First-principles data

According to HISS, TiV3Pd8 (space group C2/m, No. 12) (remark: doubtful: it includes the strain energy of another functional's geometry) has a mixing energy relative to VPd2 and TiPd2 in the Immm structure of 2.093 meV/atom.

According to DFT-LDA, NaCd2InS4 (space group I-42m, No. 121) (remark: doubtful: it includes the strain energy of another functional's geometry) has an E_f of -0.8 eV per atom.

At the r2SCAN+rVV10 level, Ge substituting for Se in skippenite (Bi2Se2Te) (space group R-3m) (1 in 14) shows an energy of substitution of 2.3 eV.

According to DFT (r2SCAN), a neutral Nb vacancy defect (Vac_Nb) (15-fold site) in Nb6CP2 (space group C2/m, No. 12) (27-atom cell, from the pure elements) has a formation energy E_f of 2.9 eV.

According to hybrid DFT (HSE06), a neutral Al vacancy defect (Vac_Al) in Ta2CoAl3 (space group P6_3/mmc, No. 194) (36-atom cell, from the pure elements) (remark: doubtful: it includes the strain energy of another functional's geometry) has a formation energy E_f of 3.4 eV.

According to DFT (r2SCAN), TiTa4Mn5 (110) (space group P4/mmm, No. 123) (6.4 Å film) (remark: doubtful) has a N(E) within ~0.2 eV of EF of 0.773 states/eV per atom, a degree of spin polarisation around EF of -42.56 % and a maximum spin magnetic moment on a single atom of 3.063 μB.

According to LAK, substitutional Mg on the Sn site (Mg_Sn) in rutile SnO2 (space group P4_2/mnm, No. 136) (1 in 8) has a net μ_spin per cell of 2 μB and a maximum spin magnetic moment on a single atom of 0.251 μB.

At the r2SCAN+D3(BJ) level, substitutional In on the Al site (In_Al) in MgCu2-type LaAl2 (1 in 16) shows a N(E) within ~0.4 eV of EF of 0.547 states/eV per atom.

At the v2-sregTM level, substitutional I on the Se site (I_Se) (site 2 of 4) in Ta2WSe4Te2 (space group P3m1, No. 156) (1 in 16) (remark: doubtful: the cells may differ in a second way, such as a distortion that only some of them made, so their differences needn't come from the stated change) shows a N(E) within ~0.4 eV of EF of 0.440 states/eV per atom.

At the DD-PBE0 level, a neutral P vacancy defect (Vac_P) (site 2 of 8) in GaAl7P8 (space group P3m1, No. 156) (48-atom cell) shows a calculated widest DOS gap near the Fermi level EF of 1.335 eV and a calculated ε(lowest unoccupied) − ε(highest occupied) of 0.000 eV.

At the HSE12 level, Hf2ZrNi (110) (space group P4/mmm, No. 123) (8.9 Å film) shows a N(E) within ~0.2 eV of EF of 0.606 states/eV per atom.

According to DFT (r2SCAN), the (110) surface of La5As4Bi (space group I4/mmm) (6.2 Å film) has a γ_surf of 0.6 J m⁻².